Crystal & Space group & System & Functional & Remark & Result \\
\hline
fluorinated monoclinic HfO2(001), with 7.6 bridging F per nm² & - & Mo atom (bonded to 6 C) of intact adsorbed Mo(CO)6, coverage 0.95 per nm² & r2SCAN on r2SCAN+rVV10 geometries & one of several forms of this termination; the surface is metastable, as it has a lower form & ground-state partial charge on Mo from Bader analysis 1.41 e; q$_{Bader}$(Mo) with the core hole (hole charge included) 1.13 e; screening electrons gained by the adsorbate with the core hole (Bader count, which overstates charge transfer) 0.07 \\
reaction Mo(C6H6)2* → Mo(cyclo[CCHCHCHCHCH])(C6H6)* + H* on Mo/Si-terminated tetragonal MoSi2(110) & - & - & harmonic transition-state theory on RPBE//rev-vdW-DF2 & - & log10 of the reverse rate coefficient in s⁻¹ per surface site at 300 °C, for unit coverages of the reacting species -2.8; log10 of the probability of reaction per surface impingement from the gas at 300 °C -11.0 \\
one rhenium atom on free-standing monolayer 1H-WS$_{2}$ with a vacancy of one tungsten and three of its sulfur neighbours (cut from the upper face) & - & landing site when arriving from above & r2SCAN+rVV10 & - & net atomic charge of Re from Bader analysis 0.44 e; Hirshfeld moment on Re 0.70 μB; spin moment of the whole cell (N↑ − N↓) 1 μB; minimum Re–S distance 2.32 angstrom; minimum Re–W distance 2.93 angstrom \\
HF/H$_{3}$PO$_{4}$-induced Si–O scission in Si(OH)F$_{2}$-OSi(OH)$_{3}$ (a cluster mimicking SiO$_{2}$) in aqueous medium & - & associative mechanism, 3 additional explicit waters, preformed etchant complex at 1 mol/L & ωB97M-V/SMD//B3LYP-D4 & this method missed its lab check & G(reactant complex) − G(separated reactants) at 25 °C 14.8 kJ/mol; ΔG$_{TS1}$ referenced to the separate reactants (Si–F bond making and H transfer, T = 25 °C) 35.0 kJ/mol; free energy of intermediate 1 (adduct) at 25 °C with respect to the separated reactants 2.3 kJ/mol; ΔG of the second intermediate vs. separated reactants (adduct, 25 °C) 37.3 kJ/mol; ΔG(separated reactants → Si-O cleavage TS3) at 25 °C 37.4 kJ/mol; G(product complex) − G(separated reactants) at 25 °C 30.7 kJ/mol \\
Ge(100)-(2×1) whose dimer atoms each bear one H, after 12.5 O per nm² have adsorbed & - & 1.28 nm² surface cell & HSE06//r2SCAN+rVV10 & a rebuilt layer, which a real surface needn't reach; r2SCAN+rVV10 missed its lab check on level shifts & E$_{vac}$(modified) − E$_{vac}$(unmodified), each relative to the potential deep in the slab 1.75 eV \\
the reaction (CH3)3CNH2* → (CH3)3CNH* + H* on Mo(110) precovered with 5.3 Br per nm² & - & 1.12 nm² cell & r2SCAN+rVV10//rev-vdW-DF2 & the same calculation in rev-vdW-DF2 missed its lab check on clean surfaces' barriers; the layer rearranges into a higher form than its reference, and a lower one may exist & activation energy from the adsorbed reactant 1.13 eV; transition-state energy relative to that on the clean surface, both referenced to the gas phase 0.83 eV \\
gaseous Pd(OH)(hfac)⁺ & - & doublet, cation of: (hexafluoroacetylacetonato)(hydroxo)palladium & ωB97X-D3(BJ) & - & vibrational zero-point energy 2.225 eV \\
amorphous In-Ga-Zn-O (In:Ga:Zn = 1:1:2) & - & H atom (neighbours Zn at 1.68 Å (which has 3 O), Zn at 1.74 Å (4 O), In at 2.29 Å (4 O); nearest O at 2.74 and 2.88 Å) at an O vacancy holding two H (charge +2; as one H on metal and a hydroxyl; the missing O was bonded to 1 In, 1 Ga and 2 Zn; nearest metals Zn at 2.0 Å, Zn at 2.0 Å, In at 2.2 Å, Ga at 2.4 Å and Zn at 3.4 Å) & r2SCAN & such values missed their lab check, which had only other elements; a learned potential made the glass & ²H C_Q -0.041 MHz; EFG asymmetry parameter η 0.64 \\
B substituting for Si at the Σ3 (111)[1-10] symmetric tilt grain boundary in diamond-cubic Si & - & substituting on the most compressed Si site, charge -1, one solute atom per 1.16 nm² & r2SCAN & not checked against measurements; no finite-size charge correction & ΔE$_{seg}$ (bulk Si substitutional reference, negative = exothermic segregation) 0.02 eV \\
bare GaN(10-10) & - & ordered monolayer of the phosphonic acid C4H11O3P (R-PO(OH)2 → RPO3H* + H*, R = butyl, H* on a surface anion), 2.43 molecules per nm², 2 per cell & rev-vdW-DF2 & this kind of calculation missed its lab check; such tilts were far too large; protons moved, so the layer isn't quite the equation's product & avg. tail tilt vs. surface normal 87.5 degrees \\
β-Si$_{3}$N$_{4}$(0001) termination carrying 6.0 NH$_{2}$ + 6.0 NH per nm² & - & W atom (in C8H20N3W; bonded to 3 N, and to N of the surface) of the adsorbed product of the step N-W(NtBu)2(NMe2)* + NH3 → N-W(NtBu)2(NH2)* + HNMe2 (earlier: W(NtBu)2(NMe2)2 binds at N-H and loses NMe2 as HNMe2), adsorption density 0.67 nm⁻² & PBEsol ΔSCF on r2SCAN+rVV10 geometries & its lab check passed, but had no case like this; its calibration, in a metal, may not carry over; the product may have lower forms; less sure for a transition metal in a compound & W 4f7/2 binding energy (referenced to the vacuum level of the adsorbate-free surface, calibrated to one measured line) 37.17 eV \\
3C-SiC (F-43m) with S on 3.12% of the C sites (1.5×10²¹ cm⁻³) & - & periodic array of neutral dopants, at the undoped r2SCAN lattice, no spin-orbit coupling & HSE06 on r2SCAN geometries & this method missed its lab check & theoretical band gap change of the undoped host at the same electron concentration in a jellium background -0.103 eV; Drude effective mass of the pure host with as many conduction electrons on a homogeneous positive background 0.393 m_0; unscreened ω$_{p}$ of the jellium-compensated pristine host at equal electron concentration 3.25 eV \\
the gas-phase oxidative addition Cu(acac) + SiH2Cl2 → CuH(SiHCl2)(acac) & - & acac: acetylacetonate & ωB97M-V//ωB97X-D3(BJ) & - & Eckart-barrier tunnelling transmission coefficient at 100 °C for the highest saddle point along the triplet reaction path 1; Eckart-barrier tunnelling transmission coefficient at 200 °C for the highest saddle point along the triplet reaction path 1; Eckart-barrier tunnelling transmission coefficient at 300 °C for the highest saddle point along the triplet reaction path 1; Eckart-barrier tunnelling transmission coefficient at 400 °C for the highest saddle point along the triplet reaction path 1 \\
adsorbate-free Ta (110) facet & - & Ga atom (in CH3Ga; bonded to C, and to 3 Ta of the surface) of reacted GaMe3 (split into CH3Ga (on Ta) and 2 × CH3 (on Ta)), adsorption density 0.81 nm⁻² & PBEsol ΔSCF on r2SCAN+rVV10 geometries & not checked against measurements; other products may be lower & work-function-corrected Ga 2p3/2 core-level shift relative to Ga bonded to 3 C in gaseous GaMe3 (adsorbate-free surface Φ added) -2.17 eV \\
intragranular diffusion of Bi in bulk Cu & - & - & PBEsol & the same calculation in r2SCAN missed its lab check & relative energy of substitutional Bi, referenced to the most stable Bi state there 0.00 eV; excess energy of the Bi_Cu–V_Cu defect complex over the most favorable Bi state there 0.65 eV \\
C at the Si site near the interface of nitrided SiO$_{2}$ over 4H-SiC(11-20) & - & 2.3 Å into the 4H-SiC from interface 1, at a site bonded to 3 C + 1 N, Fermi level at the VBM of 4H-SiC, against graphite and Si & HISS & one site in one model; not checked against measurements & ΔH$_{f}$ (q = +1) 4.72 eV; ΔH$_{f}$ (q = 0) 4.73 eV; ΔH$_{f}$ (q = -1) 8.53 eV; ΔH$_{f}$ (q = -2) 12.38 eV \\
C & Fd-3m, #227 & Pt diffusing interstitially, path: the lowest for long-range travel, charge 0 & HSE06 & a rival form or path lies close; the same calculation in r2SCAN missed its lab check & lowest eigenvalue of the saddle-point elastic dipole tensor relative to the orientation-averaged ground state (positive for lattice expansion) -18.7 eV; ΔP$_{2}$ (ΔP$_{1}$ ≤ ΔP$_{2}$ ≤ ΔP$_{3}$), principal values of the saddle-point elastic dipole minus the orientation-averaged ground-state dipole, positive = expansive -4.4 eV; largest principal value of the saddle-point elastic dipole tensor relative to the orientationally averaged ground-state dipole tensor (positive for lattice expansion) 32.8 eV \\
pristine CoSi$_{2}$(111) slab with Si-Co-Si trilayer termination after S adsorption at 3.6 per nm² & - & removal of one surface atom as SiS(g), 1.10 nm² surface cell & rev-vdW-DF2//r2SCAN+rVV10 & not checked against measurements; a rebuilt layer, which a real surface needn't reach; an upper bound & E$_{rem}$, lowest value among the sites found, any ligands sourced from the surface 2.71 eV \\
the aqueous oxidation of the Si-Si bond of Si(SiH3)F2-SiH3 (a cluster model of silicon) by HO2⁻ & - & 6 further explicit waters, etchant at 1 mol/L, multistep oxidation & ωB97M-V/SMD//B3LYP-D4 & this method missed its lab check & G(reactant complex) − G(separated reactants) at 25 °C 10.7 kJ/mol; free energy of intermediate 1 (adduct) at 25 °C with respect to the separated reactants 6.9 kJ/mol; ΔG of TS2 vs. separated reactants (H transfer, 25 °C) 14.9 kJ/mol; ΔG of the second intermediate vs. separated reactants (adduct, 25 °C) -40.6 kJ/mol; ΔG$_{TS3}$ (relative to separated reactants, Si-O formation, Si-Si cleavage, O-O cleavage, H transfer, T = 25 °C) -10.1 kJ/mol; G(product complex) − G(separated reactants) at 25 °C -597.6 kJ/mol \\
first intermediate in the cleavage of the Si–N bond of the SiCN cluster model SiF$_{3}$-N(CH$_{3}$)SiH$_{3}$ by OH⁻ in water & - & 3 further explicit waters, etchant at 1 mol/L, associative path; at this point: adduct & B3LYP-D4/C-PCM & - & length of the Si–N bond to the leaving group 1.734 angstrom; Si-O bond length (entering group) 1.688 angstrom; new bond–leaving group bond angle 124 degrees \\
α-Al$_{2}$O$_{3}$(0001), chlorinated, with terminal Cl and bridging OH coverages of 5.1 and 5.1 nm⁻² & - & reaction O-H* + TiCl4 → O-TiCl3* + HCl (first ligand exchange), 1.37 nm² supercell & r2SCAN+rVV10 & - & zero-point energy correction to the activation barrier from the adsorbed state -0.15 eV; zero-point vibrational energy (ZPVE) correction to the transition state energy with respect to the isolated reactants -0.14 eV; ΔZPE of adsorption prior to reaction 0.01 eV; zero-point energy correction to the reaction energy (separated reactants to separated products) -0.15 eV \\
alpha-CaF$_{2}$ & - & In$_{\mathrm{i}}$, in the most stable geometry along its diffusion pathway & r2SCAN & depends on the cell's size; a rival form or path lies close; not checked against measurements & relaxation volume at charge +1, Fermi level at the top of the valence band 31.0 Å³; V$_{rel}$ (q = +1, E$_{F}$ = CBM) 41.7 Å³ \\
2H-AlN & - & Co$_{\mathrm{i}}$, defects with charge +1 and 2 unpaired electrons, no phonon scattering by free carriers, mean over crystal directions & PBEsol (partly with r2SCAN force constants) + T-matrix and Boltzmann transport & the same calculation in r2SCAN missed its lab check on dopants that give free carriers; the defect's scattering is probably a little low; leaves out scattering by the defect's spin or reorientation & κ$_{ph}$ (T = 300 K, n$_{def}$ = 1 × 10¹⁷ cm⁻³) 312 W/mK; κ$_{L}$ at 300 K with 1 × 10¹⁸ defects/cm³ 305 W/mK; lattice heat conductivity for 1 × 10¹⁹ defects per cubic centimeter at 300 K 260 W/mK; lattice thermal conductivity (LTC) with 1 × 10^20 defects/cm^3 at T = 300 K 139 W/mK; κ$_{ph}$ (T = 300 K, n$_{def}$ = 1 × 10²¹ cm⁻³) 46.3 W/mK \\
the aqueous cleavage of the Si-N bond of Si(NH2)3-NHSi(CH3)3 (a cluster model of SiCN) by water (helped by H3PO4) & - & 3 further explicit waters, etchant at 1 mol/L, associative path & LC-ωPBE-D3(BJ)/SMD//B3LYP-D4 & this method missed its lab check; the change with temperature is unreliable; probably overstates the barrier, as another protonated group would leave first; another of the molecules may react from a side branch more easily; rough, as its top isn't a saddle; ωB97M-V's Si-N barriers are far below those from measured etch rates & log10 k (Eyring, per bond, k in s⁻¹, 80 °C, 1 M etchant) 5.5; log10 k (Eyring, per bond, k in s⁻¹, 160 °C, 1 M etchant) 7.3 \\
A-type La$_{2}$O$_{3}$ & - & Ge$_{\mathrm{La}}$–Y$_{\mathrm{La}}$ center, charge +1, atom: Ge with 4 O at 1.76 to 1.81 Å, part of the defect & r2SCAN & - & ground-state q$_{Bader}$(Ge) 2.37 e \\
VSi$_{2}$ & P6$_{2}$22, #180 & P$_{\mathrm{i}}$, most favorable position, P surrounded by 4 Si and 4 V atoms, with respect to P in gaseous P2 & PBEsol on rescaled r2SCAN geometries & not checked against measurements & solution energy without ZPE correction 2.74 eV; ΔE$_{sol}$ (with r2SCAN ZPE correction) 2.79 eV \\
zincblende GaAs & F-43m, #216 & B$_{\mathrm{i}}$, defect charge of -1 & HSE06 (partly with r2SCAN force constants) + T-matrix & not checked against measurements; the defect's scattering is probably a little low; a charged defect's resonance can depend on the cell's size; from a small supercell, whose images affect the defect strongly & first (lowest) phonon-scattering resonance frequency, from phase shifts, whether sharp or broad 1.7 THz \\
the reaction CH3CH2OH* → CH3CHOH* + H* on Ru(0001) precovered with 11.8 F per nm² & - & 1.02 nm² cell & harmonic transition-state theory on RPBE//rev-vdW-DF2 & - & decadic logarithm of the forward rate coefficient in s⁻¹ at 200 °C -11.0; decadic logarithm of the forward rate coefficient in s⁻¹ at 300 °C -7.0; decadic logarithm of the forward rate coefficient in s⁻¹ at 400 °C -4.1 \\
clean wurtzite ZnO(10-10) & - & ordered monolayer of the thiol C11H24OS (R-SH → RS* + H*, R = 11-hydroxyundecyl, H* on a surface anion) & rev-vdW-DF2 & not checked against measurements; a small difference, which magnifies errors & grafting energy per additional molecule between grafting densities of 2.98 and 3.98 nm⁻² (negative = favourable) -2.6 eV; grafting energy per additional molecule between grafting densities of 3.98 and 4.47 nm⁻² (negative = favourable) -2.3 eV \\
reaction Al(CH3)2Cl* → Al(CH3)Cl* + CH3* on Al/Ni-terminated NiAl(110) precovered with 3.0 Me-amd per nm² & - & 1.64 nm² cell, Me-amd: N,N'-dimethylacetamidinate & optB88-vdW//rev-vdW-DF2 & the same calculation in rev-vdW-DF2 missed its lab check on clean surfaces' barriers; it binds differently on the clean surface; the clean surface's cell may differ in width & transition-state energy relative to that on the clean surface, both referenced to the gas phase 1.21 eV \\
adsorbate-free Pt (111) facet & - & C atom (in C2H6N; bonded to 3 H and N; one of 2 alike) of the adsorbed product of the step Ti(NMe2)4 → Ti(NMe2)3* + NMe2*, adsorption density 0.94 nm⁻² & r2SCAN+rVV10 & the program warned about the relaxation's electronic state; the product may have lower forms & d_C-H 1.10 angstrom; d_C-N 1.47 angstrom; height along the surface normal, measured from the adsorbate-free slab's topmost heavy atom 2.7 angstrom \\
CHCHCCCHCHC* dissociation into CCHCHCC* and C$_{2}$H$_{2}$* on Ir(100) & - & - & optB88-vdW//rev-vdW-DF2 & not checked against measurements & surface reaction energy ΔE, each adsorbate in its own cell -0.06 eV \\